Computed values

harmonic transition-state theory on r2SCAN+rVV10//rev-vdW-DF2 run on *SiH2F → *SiHF + *H on CoSi2(111) (Si-terminated) (remark: the same calculation in rev-vdW-DF2 missed its lab check on barriers) finished: log10 of the forward rate constant in s⁻¹ (200 °C) = 12.4, log10 of the forward rate constant in s⁻¹ (300 °C) = 12.4, log10 of the forward rate constant in s⁻¹ (400 °C) = 12.4, log10 of the backward rate constant in s⁻¹ (300 °C, per site at unit coverages) = 7.5
r²SCAN run on hexagonal trisilicon tetranitride (space group P63/m, #176), β-Si3N4 structure, uniaxial strain perpendicular to (0001), in-plane lattice parameters fixed finished: distance between the Si-N neighbours that the load stretches most (at 33% tensile strain) = 2.123 Å, distance between the Si-N neighbours that the load stretches most (at 36% tensile strain) = 2.164 Å